DFT results

With DFT (r2SCAN), we obtain for La on In's site in InAl3P4 (space group P-43m) (an ordered alloy) a nearest-neighbour La–P distance, charge state +1 of 2.76 Å, an off-center displacement of La (charge state +1) of 0.36 Å, a nearest-neighbour La–P distance, charge state 0 of 2.78 Å and an off-center displacement of La (charge state 0) of 0.05 Å.